Ni₂CrO₅ (I4₁/amd, tetragonal); r2SCAN+U; E_f -1.4 eV atom⁻¹
Fe₃F₈ (C2/m, monoclinic); r2SCAN+U+rVV10; calculated minimum direct energy gap 2.12 eV
Ti3HC2O2 (P-3m1); PBE; V/N 10 A^3/atom
CaBe₂N₂ (I4/mcm, tetragonal); the RPA on the volume (on PBEsol's orbitals); V0 (RPA) 10.70 A^3/atom